Formula & Space group & Case & Functional & Calculated band gap [eV] & experiment \\
\hline
LiNbO3-type magnesium metasilicate & - & at 4.5 GPa & M06 & 8.77 & MgSiO3 (enstatite, Pbca) at ambient pressure: band gap = 8.8 eV (300 K, normal-incidence specular reflectance) \\
Cd$_{2}$Al$_{2}$O$_{5}$ & R3m & - & HSE06 & 1.89 & - \\